First-principles data

wurtzite GaN (P63mc), In on Ga's site next to Mn on Ga's site, charge -1, spin 5/2, about Cs symmetry, nucleus: Ga with 4 N at 1.90 to 1.97 Å, 3.17 Å from the atom with the most spin by hybrid DFT (HSE06) (remark: the isotropic part lacks core polarization) => smallest-magnitude principal value of the ⁶⁹Ga hyperfine tensor 6.50 MHz, gallium-69 hyperfine parameter along the principal axis of second-strongest coupling 7.20 MHz, gallium-69 hyperfine parameter along the principal axis of strongest coupling 8.71 MHz